Calculated properties

| compound | system | method | remark | result |
|---|---|---|---|---|
| Co diffusion along the coincidence-site-lattice interface between Rh(111) and β-Si3N4(0001) | commensurate 25:3 interface supercell, rotated 30°, Si3N4 strained 2%/2% | DFT (PBEsol) | the same calculation in r2SCAN missed its lab check; an idealized interface | energy difference between substitutional Co and the most stable state of Co there 0.00 eV; ΔE(Co_Rh–V_Rh) vs. the lowest-energy Co configuration there 0.64 eV; ΔE of the Co interstitial or interstitialcy vs. the most stable Co configuration there 0.92 eV |
| Co diffusing along the (10-12)[1-210] STGB of hcp Ru | - | DFT (PBEsol) | the same calculation in r2SCAN missed its lab check | energy difference between substitutional Co and the most stable state of Co there 0.00 eV; ΔE(Co_Ru–V_Ru) vs. the lowest-energy Co configuration there 1.63 eV; ΔE of the Co interstitial or interstitialcy vs. the most stable Co configuration there 3.31 eV |
| Co diffusion along the Σ3(112)[1-10] symmetric tilt GB in fcc Cu | - | DFT (r2SCAN) | this method missed its lab check | energy difference between substitutional Co and the most stable state of Co there 0.00 eV |